reaction NBr₂(g) + e⁻ → NBr⁺(g) + Br⁻(g) + e⁻ by B2GP-PLYP-D3(BJ)//ωB97X-D3(BJ) (remark: not checked against measurements; spin-contaminated) → thermochemical threshold energy at 0 K 8.88 eV
*CH₃CHC → *CH₂CHC + *H on theta-CuAl₂(001) (Al-terminated) by rev-vdW-DF2 (remark: not checked against measurements) → reaction energy (each species adsorbed separately) 0.19 eV
the gas-phase dissociation CH3CHF → CH3CF + H, parent molecule: 1-fluoroethyl radical by B2GP-PLYP-D3(BJ)//ωB97X-D3(BJ) (remark: not checked against measurements) → bond dissociation energy at 0 K 3.80 eV
clean (110) surface of RuAl, F atom (in CF; bonded to C) of reacted CF2 (split into CF (on Ru) and F (on Al)), coverage 1.00 per nm² by r²SCAN on r²SCAN+rVV10 geometries (remark: other products may be lower) → Bader charge of F (ground state) -0.64 e, Bader charge of F (with the core hole, counting its charge) 0.00 e, adsorbate's gain of Bader electrons with the core hole (which overstates the charge transfer) 0.81
Al(C2H5)(CH3) adsorbed on Al-terminated Al3Ti(110) by rev-vdW-DF2 (remark: this method missed its lab check; some starts fell apart, so it may be short-lived) → formation energy (against Al(s), CH4(g) and H2(g)) 1.18 eV
F adatom on Cl-terminated Si(111) (one Cl per top-layer Si atom), coverage 0.87 per nm² by RPBE-D3//r²SCAN+rVV10 (remark: not checked against measurements; a bond of the surface opens) → adsorption energy (negative if bound) -2.59 eV, adsorption energy (against half a free F2 molecule) -1.61 eV
columbium carbide in No. 225, tungsten diffusion by exchange with a vacancy, on Nb's site, paired with a vacancy of Nb by DFT-r2SCAN (remark: this method missed its lab check) → activation energy of diffusion at a fixed vacancy concentration 4.41 eV
isolated V⁰–Tc⁰ atom pair, lowest electronic state found, classical scattering by the repulsive part of the potential, V striking Tc at rest, by laboratory energy by scalar-relativistic r²SCAN (remark: not checked against measurements) → nuclear stopping cross section (at 152 eV) 239 eV Å², nuclear stopping cross section (at 456 eV) 476 eV Å², nuclear stopping cross section (at 1520 eV) 916 eV Å², nuclear stopping cross section (at 4561 eV) 1410 eV Å²
monoclinic hafnium(IV) oxide in No. 14, nitrogen–indium defect pair (N(O)–In(Hf)), charge +4, at a 3-fold site of O, C1 symmetry, local vibrational mode: the highest of 3, mainly a stretch of O-N by DFT-r2SCAN (remark: its lab check passed, but had no case like this; the structure may be metastable in r2SCAN) → harmonic wavenumber 1334 cm-1, harmonic wavenumber (¹⁵N in place of ¹⁴N at the defect's N) 1309 cm-1, harmonic wavenumber (¹⁸O in place of ¹⁶O at an O 1.25 Å from the defect's N) 1303 cm-1
vacant O site with NH introduced, near the interface of amorphous HfO₂ on amorphous InGaZn₄O₇, 0.2 Å into the amorphous HfO2 from interface 1 by DFT-r2SCAN (remark: one site in one model; the defect moves or rebonds away from this site; a lower structure may be missing; includes a wider rearrangement of the stack; not checked against measurements) → binding energy (positive if bound) relative to a free NH radical (charge +2 before and after) 0.79 eV
one Sb atom on free-standing monolayer GaSe with one Se vacancy in the upper face, where it lands from above, in a periodic sheet of 63 atoms by HSE06+rVV10 on r²SCAN+rVV10 geometries → highest filled level relative to the vacuum (on the atom's side) -6.14 eV, lowest empty level relative to the vacuum (on the atom's side) -5.16 eV
the aqueous cleavage of the Si-O bond of Si(OH)3-OSi(OH)3 (a cluster model of SiO2) by H2SO4, 3 further explicit waters, etchant at 1 mol/L, its parts already together, associative path by LC-ωPBE-D3(BJ)/SMD//B3LYP-D4 (remark: this method missed its lab check) → Gibbs energy of the reactant complex relative to the separated reactants (25 °C) 10.8 kJ/mol, Gibbs energy of the first transition state relative to the separated reactants (Si-O forms and H transfer, 25 °C) 60.9 kJ/mol, Gibbs energy of the first intermediate relative to the separated reactants (adduct, 25 °C) 54.6 kJ/mol, Gibbs energy of the second transition state relative to the separated reactants (H transfer, 25 °C) 62.5 kJ/mol, Gibbs energy of the second intermediate relative to the separated reactants (adduct, 25 °C) 58.1 kJ/mol, Gibbs energy of the product complex relative to the separated reactants (25 °C) 32.0 kJ/mol